Crystal & Symmetry & System & Theory & Remark & Result \\
\hline
SrZnAsF(100) surface & P4/nmm, tetragonal & 4.1 Å film & hybrid DFT (HSE06) & - & calculated band gap Eg 1.65 eV \\
ScAg2InO4(10-10) surface & P-3m1, trigonal & 14.0 Å film & HSE12s & - & calculated band gap Eg 2.14 eV \\
SrMnSn & P4/nmm, tetragonal & neutral Vac_Sn center, 24-atom cell & DFT (r2SCAN) & - & average outward displacement of the defect's nearest neighbors -0.297 Å; max. displacement of host atoms 0.321 Å \\
Fe5Ni & - & (010) film, about 15 Å thick ({110} on the underlying cubic axes), with Cr for the outermost Fe & hybrid DFT (HSE06) & doubtful: the result may owe much to the strain of another method's geometry & work function 4.08 eV \\
Ta2Nb9(001) surface & C2/m, monoclinic & 18.6 Å film & r2SCAN+SOC & doubtful: it includes the strain energy of another functional's geometry & E_surf 2.69 J/m2 \\
IrRhNi2 & I-4m2, tetragonal & - & DFT (PBEsol) & - & bulk modulus K 291 GPa \\
K2Li2TiS4 & P1, triclinic & - & MACE-MPA-0+D3(BJ) (machine-learned potential) & - & bulk modulus K 23 GPa \\
Ba2SiSe3S2 & Cm, monoclinic & - & DFT-LDA & - & calculated band gap Eg 0.99 eV \\